Q: What does r2SCAN give for KBe₄SiAs₂ (P4/mmm)?
A: The volume per atom is 17 Å^3/atom.

Measurements on BaTaS3 (P63/mmc) find a density of 5.8 g/cm³ (hexagonal, BaVS3 type).
Task: estimate the vdW-DF-cx result for BaTaS₃ (P6₃/mmc).
Answer: theoretical density 6.10 g/cm^3, decomposition energy ΔEd (compound minus competing phases) -16 meV per atom and N(EF) 0.26 per eV per atom

Q: What does isotropic Eliashberg theory in PBEsol give for PdSbAs (P2₁3)?
A: The superconducting Tc within the isotropic approximation to Eliashberg theory is 0.0 K.

Q: What does PBEsol give for HfIrGe (P-62m)?
A: The ΔEf is -0.9 eV atom⁻¹.